Computed values

compound; symmetry; theory; result
AuPdZr4; I422; PET-OMAD-S (machine-learned potential); mean atomic volume 20.0 Å³/atom
Au3Hf2; P4/nmm; MACE-MPA-0 (machine-learned potential); formation enthalpy -0.54 eV per atom
HgLi4N2; R-3m; LDA; mean atomic volume 10.5 Å³/atom
La2LuAlO6; P21/c; WC; hole effective mass (harmonic mean over directions) 1.397 m_0